crystal & symmetry & system & theory & remark & total magnetic moment per cell [Bohr magnetons] & maximum local spin moment [Bohr magnetons] \\
\hline
orthorhombic RbKAuAs & Ama2 & Cd replacing Au (Cd_Au), 1 in 8 & Hartree-Fock & doubtful: the k-mesh, or the interpolation on it, may be too coarse & 1 & 0.085 \\